With r²SCAN, we obtain for VPt2Al4 (space group R-3m) ([1-100] axis strained by +3%, remaining dimensions unchanged) (remark: not the ground state) a density of states within about 0.4 eV of the Fermi energy of 0.394 states/eV per atom, a maximum atom-resolved spin moment of 2.346 Bohr magnetons, an E_strained − E_unstrained of 11.91 meV per atom and a tension-positive uniaxial stress of 7.938 GPa.
With HSE06, we obtain for a sheet of Pb2SeTe (remark: doubtful) a valence band maximum below the vacuum level of 4.62 eV.
Calculations on MgSn5O6 (space group P4mm) (at 1.5 GPa) with rev-vdW-DF2 yield a unit-cell edge length a of 3.851 Å, a unit cell dimension c of 13.71 Å, a D_calc of 5.832 g/cc, a mean nearest-neighbour (NN) spacing of 2.171 Å, a shortest center-to-vertex distance in the Sn coordination polyhedron of 2.222 Å and a largest Sn–ligand distance in the first coordination shell of 2.260 Å.
With HSE06, we obtain for Ba4Mg4AsP3O2 (space group Amm2) ((010) plane strained biaxially by -4.5%) a calculated minimum direct band gap of 0.625 eV and an average in-plane stress (tensile positive) of -7.411 GPa.